formula  system  functional  remark  log10 of the upper limit to the high-pressure-limit rate constant (s⁻¹) at 200 °C  log10 of the upper limit to the high-pressure-limit rate constant (s⁻¹) at 300 °C  log10 of the upper limit to the high-pressure-limit rate constant (s⁻¹) at 400 °C
the gas-phase reaction RhCp(chd) → RhCp + chd  chd: 1,3-cyclohexadiene  a collision-limit estimate on ωB97M-V//PBE0-D3(BJ)  not checked against measurements; unsure, as CCSD(T) disagrees  -13.8  -7.9  -3.7